Computed values

crystal, symmetry, system, theory, remark, result
La4Ni8AgPdSb6, I-42m, -, BEEF-vdW, -, DOS within ~0.4 eV of E_F 0.628 states/eV per atom
Mn2PtNi9, P4/mmm, -, v2-sregTM, -, DOS within ~0.4 eV of E_F 1.020 states/eV per atom; spin polarisation of the electronic states near the Fermi level -26.96 %; maximum local spin moment 3.352 Bohr magnetons
Ti5Pd2NiSi8, "Pm, #6", -2% biaxial strain in the (001) plane, r2SCAN meta-GGA, -, DOS within ~0.4 eV of E_F 0.399 states/eV per atom; E(ε) − E(0) 9.454 meV/atom; direction-averaged in-plane stress σ_ip (positive for tension) -5.237 GPa
Lu2NO, Imma, -, DFT (PBEsol), -, DOS within ~0.4 eV of E_F 0.217 states/eV per atom; configurational energy (R-3m ordering taken as zero) 14.50 meV/atom
LaYIr2Zn, "Pmmn, #59", at 1.5 GPa, r2SCAN meta-GGA, -, DOS within ~0.4 eV of E_F 0.522 states/eV per atom
Hf5Zr3Pt2Cu2, "Cm, #8", at 1.5 GPa, r2SCAN meta-GGA, -, DOS within ~0.4 eV of E_F 0.629 states/eV per atom
NbNi2, "P6_3/mmc, #194", "-3% biaxial strain in the (0001) plane, other dimensions held", DFT (PBEsol), -, DOS within ~0.4 eV of E_F 1.252 states/eV per atom; E(ε) − E(0) 42.91 meV/atom; direction-averaged in-plane stress σ_ip (positive for tension) -19.27 GPa
Ti2Pt3S3Se7, "P3m1, #156", at 4 GPa, HSE06+D3(BJ), -, DOS within ~0.4 eV of E_F 0.147 states/eV per atom
La5Sn2O12, "C2/m, #12", -, HSE06 hybrid DFT, -, DOS within ~0.4 eV of E_F 0.705 states/eV per atom
MoO2, "Pa-3, #205", -, BLYP, -, DOS within ~0.4 eV of E_F 0.470 states/eV per atom; spin polarisation of the electronic states near the Fermi level 25.57 %; maximum local spin moment 1.668 Bohr magnetons
CrAu5, "C2/m, #12", "+2% uniaxial strain along [001], other dimensions held", BEEF-vdW, -, DOS within ~0.4 eV of E_F 0.391 states/eV per atom; maximum local spin moment 3.721 Bohr magnetons
Sn4Zn2S3Se3, "C2/m, #12", -, LAK, -, DOS within ~0.4 eV of E_F 0.070 states/eV per atom
Zr8In4Cd3Ga, "I4/mmm, #139", -0.5% uniaxial strain along [001], r2SCAN meta-GGA, -, DOS within ~0.4 eV of E_F 0.689 states/eV per atom; E(ε) − E(0) 0.123 meV/atom; uniaxial stress (tension positive) -0.401 GPa
MgPt2, "Pnma, #62", -, DFT (PBEsol), -, "DOS within ~0.4 eV of E_F 0.444 states/eV per atom; isotropic shear modulus μ (Hill approximation) 77.85 GPa; aggregate Young's modulus Y (VRH) 204.2 GPa; ν_VRH 0.311; longitudinal sound velocity v_l (polycrystalline) 4.336 km/s; speed of sound (shear waves, polycrystal) 2.269 km/s"
HfTa3Nb3C7, "R3m, #160", at 7.5 GPa, GAM, -, DOS within ~0.4 eV of E_F 0.312 states/eV per atom
TaW2Mo3, "I4/mmm, #139", -, r2SCAN meta-GGA, -, DOS within ~0.4 eV of E_F 0.431 states/eV per atom
Hf2RuAl3, "P6_3/mmc, #194", "+3.6% uniaxial strain along [11-20], other dimensions held", DFT (PBEsol), -, DOS within ~0.4 eV of E_F 0.776 states/eV per atom; E(ε) − E(0) 15.49 meV/atom; uniaxial stress (tension positive) 8.043 GPa
Zr4In2AlGa, "Cmmm, #65", +2% biaxial strain in the (001) plane, r2SCAN meta-GGA, -, DOS within ~0.4 eV of E_F 0.621 states/eV per atom; E(ε) − E(0) 10.77 meV/atom; direction-averaged in-plane stress σ_ip (positive for tension) 4.032 GPa
Mg6WO8, "Fm-3m, #225", -, r²SCAN-L, -, DOS within ~0.4 eV of E_F 0.487 states/eV per atom
Ti3Ru4Ir2Al3, "P-3m1, #164", on the lattice of Ti3Ru4Ni2Al3, TM, "doubtful: the average over energy may be far from the value at the Fermi level itself, and can even change the other way", DOS within ~0.4 eV of E_F 0.485 states/eV per atom
TaPtSe4, "P-3m1, #164", P-3m1 order with 50% unlike pairs, r²SCAN+D3(BJ), doubtful: the cell's symmetry or starting geometry may have kept it from a lower structure, "DOS within ~0.4 eV of E_F 0.442 states/eV per atom; E − E(P-3m1 order, 0% unlike pairs) 69.25 meV/atom"
ScHfCoZn, "P4mm, #99", spins ferromagnetic, vdW-DF-cx, -, DOS within ~0.4 eV of E_F 0.762 states/eV per atom; spin polarisation of the electronic states near the Fermi level -2.86 %
Ag9Al5Ga, "R3, #146", -, r²SCAN+rVV10, doubtful, DOS within ~0.4 eV of E_F 0.251 states/eV per atom
Ca4RuO6, "R-3c, #167", -1.6% uniaxial strain along [0001], DFT (PBEsol), -, DOS within ~0.4 eV of E_F 0.276 states/eV per atom; spin polarisation of the electronic states near the Fermi level -74.32 %; maximum local spin moment 1.349 Bohr magnetons; E(ε) − E(0) 2.218 meV/atom; uniaxial stress (tension positive) -3.522 GPa
V2Pd, "Cmcm, #63", -, r2SCAN meta-GGA, -, DOS within ~0.4 eV of E_F 1.002 states/eV per atom; configurational energy (Fmmm ordering taken as zero) 33.01 meV/atom
ordered Ti5Ta0.5Nb0.5, "C2/m, #12", +3.6% biaxial strain in the (001) plane, HSE12s, -, DOS within ~0.4 eV of E_F 1.164 states/eV per atom
Ge3Sc2Se3Te3, "R3m, #160", +2.4% biaxial strain in the (0001) plane, r²SCAN+rVV10, -, DOS within ~0.4 eV of E_F 0.245 states/eV per atom; E(ε) − E(0) 8.847 meV/atom; direction-averaged in-plane stress σ_ip (positive for tension) 2.177 GPa
IrPb, "Cmcm, #63", -, vdW-DF-cx, -, DOS within ~0.4 eV of E_F 0.693 states/eV per atom
Zr4C2NO, "Imma, #74", -, HSE06 hybrid DFT, -, DOS within ~0.4 eV of E_F 0.226 states/eV per atom
MnPd5, "Amm2, #38", +0.75% uniaxial strain along [100], r2SCAN meta-GGA, -, DOS within ~0.4 eV of E_F 1.195 states/eV per atom; E(ε) − E(0) 0.512 meV/atom; uniaxial stress (tension positive) 1.225 GPa
Ag2Cu4Pd3Sn3, "P3m1, #156", -, DFT (PBEsol), -, DOS within ~0.4 eV of E_F 0.320 states/eV per atom
Sc6Cu4AlIn, "Cmmm, #65", -, r2SCAN meta-GGA, -, DOS within ~0.4 eV of E_F 0.687 states/eV per atom; configurational energy (I4/mmm ordering taken as zero) -1.436 meV/atom